First-principles data

## In6GaP2Sb5 [R3m], under an applied pressure of 1.5 GPa
r2SCAN results
volumetric strain: -2.885 %

## Ti2FePdSb2 [I-42d], under an applied pressure of 2.5 GPa
HSE06 results
volumetric strain: -1.563 %

## MoReS4 [P-6m2], under an applied pressure of 1.5 GPa
r2SCAN+rVV10 results
volumetric strain: -3.007 %

## Mg3Y3PtCu2 [P-62m], under an applied pressure of 2 GPa
r2SCAN results
volumetric strain: -2.689 %

## Pb3HgTe4 [P4/mmm], under an applied pressure of 8 GPa
r2SCAN results
volumetric strain: -12.90 %

## In2ZrCl6 [P-31m], at 1.5 GPa
r2SCAN+rVV10 results
volumetric strain: -8.951 %

## RaCr2Bi2 [I4/mmm], under an applied pressure of 1.5 GPa
r2SCAN results
volumetric strain: -3.415 %

## gamma-manganese(II) sulfide, under an applied pressure of 3 GPa
PBEsol results
remark: not the ground state
volumetric strain: -6.505 %

## NiAg2Mn2O6 [R3], under an applied pressure of 4 GPa
HSE06 results
volumetric strain: -2.965 %

## LaAlSiO [P63mc], under an applied pressure of 7.5 GPa
HSE06 results
volumetric strain: -6.705 %

## Ca2ZrS2Se2 [I4/mmm], under an applied pressure of 1 GPa
r2SCAN results
volumetric strain: -1.571 %

## MnFeCoNi [I-4m2], under an applied pressure of 12 GPa
PBEsol results
volumetric strain: -4.381 %

## germanium carbide [P3m1], under an applied pressure of 4 GPa
HSE06 results
volumetric strain: -1.938 %

## beta-dichromium nitride [P-31m], under an applied pressure of 8 GPa
r2SCAN results
volumetric strain: -2.377 %

## Ru2Co3Si10 [R-3m], at 5 GPa
r2SCAN results
volumetric strain: -2.417 %

## ordered In0.125Ga0.875Te0.25Se0.75 [P3m1], under an applied pressure of 6 GPa
r2SCAN+D3(BJ) results
volumetric strain: -12.28 %

## Li2AgF3 [P-3m1], under an applied pressure of 4.5 GPa
HSE06 results
volumetric strain: -5.532 %

## ordered Mg0.5Cd0.5S [P4/mmm], under an applied pressure of 6 GPa
HSE06 results
volumetric strain: -6.242 %

## xenon tetrafluoride [I4/m], under an applied pressure of 2 GPa
HSE06+D3 results
remark: doubtful: two programs disagree under rVV10
volumetric strain: -12.05 %

## copper(I) azide [I41/amd], under an applied pressure of 2 GPa
r2SCAN+rVV10 results
volumetric strain: -5.203 %

## ordered Ga0.75Al0.25Te0.25Se0.75 [P3m1], under an applied pressure of 3 GPa
HSE06+D3 results
volumetric strain: -9.175 %

## Ca6Mg2CN [P4/mmm], under an applied pressure of 1 GPa
r2SCAN results
volumetric strain: -2.280 %

## Ti2Ag3 [I4/mmm], at 10 GPa
r2SCAN results
volumetric strain: -6.905 %

## Zr6MnSn2 [P-62m], under an applied pressure of 6 GPa
r2SCAN results
volumetric strain: -4.776 %